Calculated properties

Task: estimate the r2SCAN result for the (N_O + Li_Ga) complex in beta-gallium sesquioxide (C2/m, No. 12) (charge +2, at a 3-fold site of O and a 4-fold site of Ga, C1 symmetry, local vibrational mode: the 3rd highest of 3) (remark: its lab check passed, but had no case like this; may lie within the host's longitudinal optical band).
Answer: harmonic wavenumber 826 cm-1, harmonic wavenumber (80-site cell, one k-point) 835 cm-1 and harmonic wavenumber (⁶Li in place of ⁷Li at the defect's Li) 838 cm-1

Q: What does r2SCAN+rVV10 give for the band of the Si-Cl stretch of Cl bonded to Si (the lower in wavenumber of 2 such; one mode per cell) at the reacting site after the step O-Si(SiCl3)Cl2* + H2O → O-Si(SiCl3)Cl(OH)* + HCl (earlier: Si2Cl6 binds at O-H and loses Cl as HCl; SiCl3 = trichlorosilyl) on amorphous InGaZnO₄ with a surface OH density of 6.9 nm⁻² (in-plane cell area of 1.2 nm²) (remark: such values missed their lab check in r2SCAN+rVV10; one small patch, and a learned potential made the glass; the product may have lower forms)?
A: The harmonic wavenumber is 438 cm-1.

Task: estimate the rev-vdW-DF2 result for the band of the Mo-Cl stretch of Cl bonded to Mo (mixed with the skeletal bend at Mo bonded to Cl, two O and S; one mode per cell) at the reacting site after the step S-H* + MoO2Cl2 → S-MoO2Cl* + HCl on one-third dissociated H₂S monolayer on zinc-blende ZnS(110) (one molecule per surface Zn, fragments SH and H) (in-plane cell area of 1.2 nm²) (remark: the product may have lower forms).
Answer: harmonic wavenumber 413 cm-1

Task: estimate the r2SCAN+rVV10 result for the band of the C-C stretch of CH bonded to two C (mixed with the antisymmetric deformation of CH3 bonded to C; bend of CH bonded to two C; the lower in wavenumber of 2 such; one mode per cell) at the reacting site after the step O-H* + Hf(MeCp)2Me(OMe) → O-Hf(MeCp)2(OMe)* + CH4 on hydroxylated α-Al₂O₃(0001) slab bearing 15.3 bridging OH per square nanometer of surface (in-plane cell area of 1.4 nm²) (remark: such values missed their lab check in r2SCAN+rVV10; the product may have lower forms).
Answer: harmonic wavenumber 1453 cm-1

Task: estimate the HSE06 at r2SCAN's lattice result for the (Ti_Hf + Si_Hf) complex in monoclinic hafnium(IV) oxide (P2₁/c, No. 14) (charge -1, C1 symmetry, local vibrational mode: the highest of 3, mainly a stretch of O-Si) (remark: its lab check passed, but had no case like this).
Answer: harmonic wavenumber 915 cm-1

Q: What does r2SCAN give for the (Zn_Ga + Si_Ga) complex in GaN (gallium mononitride) (charge 0, C1 symmetry, local vibrational mode: the 5th highest of 8, mostly of atoms other than the defect's Si, in a phonon gap) (remark: its lab check passed, but had no case like this)?
A: The harmonic wavenumber is 491 cm-1, the harmonic wavenumber (³⁰Si in place of ²⁸Si at the defect's Si) is 491 cm-1 and the harmonic wavenumber (¹⁵N in place of ¹⁴N at an N 1.74 Å from the defect's Si) is 482 cm-1.

Task: estimate the r2SCAN result for the (Zn_Ga + Si_Ga) complex in GaP (gallium monophosphide) (charge 0, Cs symmetry, local vibrational mode: the highest of 3, mainly a stretch of P-Si).
Answer: harmonic wavenumber 467 cm-1, harmonic wavenumber (64-site cell, one k-point) 465 cm-1 and harmonic wavenumber (³⁰Si in place of ²⁸Si at the defect's Si) 459 cm-1

Q: What does PBEsol give for the band of the Si-N stretch of NH2 bonded to Si (4 modes per cell) at the reacting site before the step N-H* + HfCl4 → N-HfCl3* + HCl on Si(100)-(2×1) with coadsorbed NH₂ and H (one pair per dimer, all NH₂ along one edge of the dimer row) (in-plane cell area of 1.2 nm²)?
A: The harmonic wavenumber (intensity-weighted mean) is 800 cm-1.

Q: What does r2SCAN+rVV10 give for a gain peak (mostly the O-H stretch of hydrogen-bonded OH bonded to Si; the higher in wavenumber of 2 such) in the infrared difference spectrum (after less before, reacting groups only, field normal to the surface, 20 cm-1 line width) of the step O-SiMe3* + ZrCp(NMe2)3 → O-Zr(C5H5)(NMe2)2* + SiMe3(NMe2) (earlier: SiMe3(NMe2) binds at O-H and loses NMe2 as HNMe2) on low-cristobalite SiO₂(101) (single-silanol coverage: 4.9 nm⁻²) (in-plane cell area of 1.6 nm²) (remark: such values missed their lab check in r2SCAN+rVV10; the product may have lower forms)?
A: The harmonic wavenumber is 3532 cm-1.

Task: estimate the rev-vdW-DF2 result for the band of the rock of CH3 bonded to Ga (the 2nd highest in wavenumber of 3 such; 2 modes per cell) at the reacting site after the step GaMe3 → GaMe2* + Me* on pristine Ir(111) (in-plane cell area of 1.0 nm²) (remark: such values missed their lab check in r2SCAN+rVV10; the product may have lower forms).
Answer: harmonic wavenumber (intensity-weighted mean) 684 cm-1

Task: estimate the rev-vdW-DF2 result for the band of the bend of OH bonded to two Zr (the higher in wavenumber of 2 such; one mode per cell) at the reacting site before the step O-H* + O-HfCl3* → (O)2HfCl2* + HCl (earlier: HfCl4 binds at O-H and loses Cl as HCl) on hydroxylated monoclinic ZrO2(-111), with 4.5 bridging OH per nm² (1.3 nm² cell) (remark: such values missed their lab check in r2SCAN+rVV10).
Answer: harmonic wavenumber 792 cm-1

Q: What does r2SCAN give for the (F_O + B_Mg) complex in MgO (magnesium monoxide) (charge +2, Cs symmetry, local vibrational mode: the highest of 4) (remark: its lab check passed, but had no case like this)?
A: The harmonic wavenumber is 1167 cm-1, the harmonic wavenumber (¹⁰B in place of ¹¹B at the defect's B) is 1209 cm-1 and the harmonic wavenumber (¹⁸O in place of ¹⁶O at an O 1.40 Å from the defect's B) is 1157 cm-1.

Task: estimate the PBEsol result for the band of the Mo-O stretch of O bonded to Mo (one mode per cell) at the reacting site after the step MoO2Cl2 → MoOCl2* + O* on pristine Cu(111) (in-plane cell area of 0.9 nm²) (remark: such values missed their lab check in r2SCAN+rVV10; the product may have lower forms).
Answer: harmonic wavenumber 1001 cm-1

Task: estimate the r2SCAN result for Si on In's site next to a vacancy of P in zinc-blende InP (F-43m) (charge +1, Cs symmetry, local vibrational mode: the 3rd highest of 5, in a phonon gap) (remark: its lab check passed, but had no case like this).
Answer: harmonic wavenumber 193 cm-1, harmonic wavenumber (64-site cell, one k-point) 189 cm-1 and harmonic wavenumber (³⁰Si in place of ²⁸Si at the defect's Si) 191 cm-1

Q: What does rev-vdW-DF2 give for the band of the rock of SiH2 bonded to C and Ge (mixed with the rock of CH3 bonded to Si; one mode per cell) at the reacting site after the step SiH3CH3(g) → SiH2CH3* + H* (at the two atoms of one dimer (bare Ge and bare Ge)) on bare Ge(001)-2×1 (in-plane cell area of 2.6 nm²) (remark: the product may have lower forms)?
A: The harmonic wavenumber is 422 cm-1.

Task: estimate the r2SCAN+rVV10 result for the band of the symmetric Mo-C stretch of CH2 bonded to C and three Mo (mixed with the skeletal bend at CH2 bonded to C and three Mo; skeletal bend at Mo bonded to C and 10 Mo; one mode per cell) at the reacting site before the step Et* → CH2=CH2* + H* (earlier: Et is adsorbed alone) on pristine Mo(110) (in-plane cell area of 1.1 nm²) (remark: such values missed their lab check in r2SCAN+rVV10).
Answer: harmonic wavenumber 440 cm-1 and harmonic wavenumber with D in place of H 409 cm-1